Calculated properties

| Crystal | Space group | Functional | Result |
|---|---|---|---|
| MgYB14 | No. 74 | r2SCAN | interband ε2 (0.5 eV) 14; interband ε2 (0.75 eV) 12; interband ε2 (1 eV) 6.7; interband ε2 (1.25 eV) 5.9; interband ε2 (1.5 eV) 6.1; interband ε2 (2 eV) 2.9 |
| L12 Rh3Hf | - | r2SCAN | interband ε2 (3 eV) 25; interband ε2 (5 eV) 12 |
| Zn3Ag2Pd | No. 123 | r2SCAN | interband ε2 (3 eV) 7.0; interband ε2 (5 eV) 4.4 |
| AuAgMg4 | No. 12 | r2SCAN | interband ε2 (0.5 eV) 67; interband ε2 (0.75 eV) 47; interband ε2 (1 eV) 28; interband ε2 (1.25 eV) 23; interband ε2 (1.5 eV) 29; interband ε2 (2 eV) 21 |
| Pt7Cu2 | P-31m | r2SCAN | interband ε2 (3 eV) 10; interband ε2 (5 eV) 4.8 |
| TiAg2 | P4/nmm | r2SCAN | interband ε2 (0.5 eV) 48; interband ε2 (0.75 eV) 39; interband ε2 (1 eV) 39; interband ε2 (1.25 eV) 31; interband ε2 (1.5 eV) 26; interband ε2 (2 eV) 29 |
| Mg4GaSi3 | Pmm2 | r2SCAN | interband ε2 (0.5 eV) 33; interband ε2 (0.75 eV) 12; interband ε2 (1 eV) 11; interband ε2 (1.25 eV) 11; interband ε2 (1.5 eV) 10; interband ε2 (2 eV) 14 |
| SnNbHf2 | No. 123 | r2SCAN | interband ε2 (0.5 eV) 38; interband ε2 (0.75 eV) 34; interband ε2 (1 eV) 28; interband ε2 (1.25 eV) 30; interband ε2 (1.5 eV) 27; interband ε2 (2 eV) 18 |
| AlCr5 | No. 65 | r2SCAN | interband ε2 (3 eV) 23; interband ε2 (5 eV) 11 |
| Al2Ga2Mg | No. 139 | r2SCAN | interband ε2 (3 eV) 27; interband ε2 (5 eV) 3.6 |
| Ti3Ni2Al3 | P-62m | r2SCAN | interband ε2 (0.5 eV) 60; interband ε2 (0.75 eV) 43; interband ε2 (1 eV) 50; interband ε2 (1.25 eV) 47; interband ε2 (1.5 eV) 33; interband ε2 (2 eV) 25 |
| AuCu2Pt | No. 123 | r2SCAN | interband ε2 (0.5 eV) 37; interband ε2 (0.75 eV) 21; interband ε2 (1 eV) 22; interband ε2 (1.25 eV) 23; interband ε2 (1.5 eV) 27; interband ε2 (2 eV) 18 |
| In8SrLi4 | No. 139 | r2SCAN | interband ε2 (0.5 eV) 111; interband ε2 (0.75 eV) 63; interband ε2 (1 eV) 52; interband ε2 (1.25 eV) 50; interband ε2 (1.5 eV) 33; interband ε2 (2 eV) 22 |
| YCu3Zn | I4mm | r2SCAN | interband ε2 (0.5 eV) 88; interband ε2 (0.75 eV) 70; interband ε2 (1 eV) 40; interband ε2 (1.25 eV) 20; interband ε2 (1.5 eV) 15; interband ε2 (2 eV) 7.4 |
| AgPd3Ba2Ge4 | No. 115 | r2SCAN | interband ε2 (3 eV) 4.8; interband ε2 (5 eV) 6.2 |
| BaPt3Ge3 | Pm-3n | r2SCAN | interband ε2 (3 eV) 5.9; interband ε2 (5 eV) 6.5 |